Simulation summary

## Cu2Sc (I4/mmm)
r2SCAN results
remark: not checked against measurements
areal ballistic conductance for transport normal to the (001) plane: 0.470 ×10¹⁵ S/m²
areal ballistic conductance for transport normal to the (100) plane: 0.533 ×10¹⁵ S/m²
areal ballistic conductance for transport normal to the (110) plane: 0.574 ×10¹⁵ S/m²
areal ballistic conductance for transport normal to the (101) plane: 0.538 ×10¹⁵ S/m²
areal ballistic conductance for transport normal to the (111) plane: 0.568 ×10¹⁵ S/m²
direction-averaged specific Sharvin conductance: 0.537 ×10¹⁵ S/m²

## gaseous PMe2(SMe), name: (methanethiolato)dimethylphosphine
ωB97X-D3(BJ) results
zero-point vibrational energy (ZPVE): 3.152 eV

## Hf2Si (I4/mcm), averaged over orientations, single crystal with fully diffuse surfaces
PBEsol + a Boltzmann size-effect model results
remark: not checked against measurements; its bulk resistivity comes from a calculation that missed its lab check
ρ(295 K) of a square wire, w = h = 5 nm: 74.6 μΩ-cm
ρ(295 K) of a square wire, w = h = 10 nm: 50.3 μΩ-cm
ρ(295 K) of a square wire, w = h = 20 nm: 37.9 μΩ-cm
ρ(295 K) of a square wire, w = h = 50 nm: 30.6 μΩ-cm

## zinc-blende AlP (F-43m), Sb on P's site, neutral, 1e20 defects/cm³
PBEsol (partly with r2SCAN force constants) + T-matrix and Boltzmann transport results
remark: the same calculation in r2SCAN missed its lab check
phonon heat conductivity at a temperature of 200 K: 53.8 W m⁻¹ K⁻¹
phonon heat conductivity at a temperature of 400 K: 29.9 W m⁻¹ K⁻¹
phonon heat conductivity at a temperature of 600 K: 20.8 W m⁻¹ K⁻¹

## SiC (P63mc), slip by 1/3[2-1-10] on (0001), 4H polytype, in the shuffle set, with 2×10²⁰ free electrons per cm³
PBEsol on r2SCAN geometries results
remark: not checked against measurements
γ_us (normal and lateral relaxation): 3528 mJ/m²

## hydroxylated wurtzite ZnO(0001) (5.6 bridging OH/nm²), full inhibitor layer of (dimethylamino)trimethylsilane (bound by SiMe3(NMe2) + H* → SiC3H9* + C2H7N), 1.44 nm² cell, 2.8 molecules per nm²
r2SCAN+rVV10 results
remark: this method missed its lab check on layers' densities and losses; this layer may not form
total reaction energy of the layer divided by its number of molecules: -1.13 eV
ΔE_r of re-attaching the weakest-held molecule: -1.23 eV

## wurtzite-structure BeO with 8.33% of its cation sites occupied by Mg, stress-free, one quasi-random Be44Mg4O48 cell
LDA results
remark: not checked against measurements
electromechanical coupling coefficient k_t²: 2.5 %

## Si2N2O (Cmc21), C substituting for N paired with an O monovacancy (CN–VO), charge +2, spin 1/2, about C1 symmetry, nucleus: C with 3 Si at 1.80 to 1.81 Å, part of the defect and with the most spin
r2SCAN on HSE06 geometries results
Voronoi atomic spin population ρ: 0.789 electrons

## Cl substituting for Co at the coincidence interface of Si-terminated CoSi2(111) with N-terminated WC-type TaN(0001), one solute atom per 0.86 nm², matched at 7:12 surface cells, rotated by 10.9°, TaN strained by -2.2% and -2.2%
r2SCAN results
remark: this method missed its lab check; an idealized interface, with no sites tried inside the TaN; a lower structure may exist; the clean interface may be only metastable; the conductor would break within itself first; the fracture surfaces are metastable
Rice-Wang strengthening energy per solute atom (positive = strengthening, negative = embrittling), solute remaining on the CoSi2 surface: -2.40 eV
solute-induced change in the work of separation per unit area, with the solute left on the CoSi2 fracture surface: -0.45 J/m2

## interstitial H near the interface of pseudomorphic Si0.5Ge0.5 on Si(001), 6.8 Å into the Si from interface 1, bonded to 2 Si at charge +1, bonded to 1 Si at charge -1
TASK results
remark: one site in one model; a metastable level in HSE06; the same calculation in HSE06 missed its lab check
(+1/0) charge transition level above the VBM of Si0.5Ge0.5: 0.25 eV
(0/-1) charge transition level above the VBM of Si0.5Ge0.5: 0.09 eV

## bare rutile SnO2(110), ordered monolayer of the thiol C18H38S (R-SH → RS* + H*, R = octadecyl, H* on a surface anion)
rev-vdW-DF2 results
remark: not checked against measurements; sensitive to the slab's thickness; a small difference, which magnifies errors; at one density or more, the slab's gap closes, so charge may pass between its sides
differential reaction energy per molecule from 3.11 to 4.66 molecules/nm² (negative = favorable): -1.6 eV

## surface reaction Ti(NH2)F(ads) → Ti(HF)(NH)(ads) on TiN(100) with N/Ti termination
RPBE//rev-vdW-DF2 results
remark: probably too high; only an estimate, as no saddle converged; a reactant or product has no intact minimum
intrinsic activation energy of the surface step, from the adsorbed reactant: 2.76 eV